According to r²SCAN, tetragonal ZrTaAg (P4/nmm, #129) has a unit cell dimension a of 3.424 Å, a cell length c of 9.836 Å, a density of 10.94 g/cm3, an average nearest-neighbor distance of 2.878 Å and a smallest interatomic separation of 2.845 Å.
At the TASK level, the (010) face of monoclinic MgAgInSe3 (Cm, #8) (film 4.2 angstroms in thickness) shows a valence band maximum below the vacuum level of 5.85 eV.
According to r²SCAN, Te substituting for I (site 2 of 2) in a sheet of Bi2SSeI2 (1 in 12) has a total spin magnetic moment of the cell of 1 μB and a largest single-site spin moment (m_max) of 0.360 μB.
At the r²SCAN level, a neutral Au antisite on the Pd site (Au_Pd) in monoclinic PdAu (C2/m, #12) (supercell of 36 atoms) (remark: doubtful: the average over energy may be far from the value at the Fermi level itself, and can even change the other way) shows a density of states N(E) averaged over approximately EF ± 0.4 eV of 0.756 states/eV per atom.
According to LDA (VWN), B1 scandium mononitride has a density of states N(E) averaged over approximately EF ± 0.4 eV of 0.042 states/eV per atom.
According to r²SCAN, the (010) surface of NbPdSi (Pnma) (9.4 Å film) has a calculated electronic band gap of 0.00 eV.
According to DD-RSH-CAM, orthorhombic Y2SSe2 (Cmcm, #63) has a calculated largest gap near EF of 1.466 eV and a calculated E_gap (HOMO-LUMO) of 1.466 eV.
According to GGA-PBEsol, the (110) face of tetragonal MoCo3Al2 (P4/mmm, #123) (film 7.7 angstroms in thickness) has a density of states N(E) averaged over approximately EF ± 0.2 eV of 0.884 states/eV per atom.